Calculated properties

r²SCAN+rVV10 gives the (10$\bar{1}$3) surface plane of PdXe$_{35}$ (space group P$\bar{6}$m2, no. 187) (remark: perhaps lowered by a distortion) a γ$_{surf}$ of 0.03 J/m².
r²SCAN gives the (100) surface plane of ScRh$_{2}$Sb (space group I4/mmm, no. 139) a work function Φ of 3.83 eV.